Simulation summary

Calculations on alpha-tin with r2SCAN yield a unit-cell parameter a of 6.566 Å, a theoretical density of 5.570 g/cm3, an average nearest-neighbor distance of 2.843 Å and a shortest interatomic distance involving Sn of 2.843 Å. Experiment gives it a = 6.489 Å (α (gray tin, diamond cubic), 298 K) and a density of 5.75 g/cm³ (grey, diamond, 298 K).
With PBEsol, we obtain for the manganese cobalt boride MnCo$_{2}$B$_{4}$ (No. 71) a minimum optical phonon frequency ω$_{min}$ at the Γ point (imaginary modes negative) of 156.0 cm⁻¹.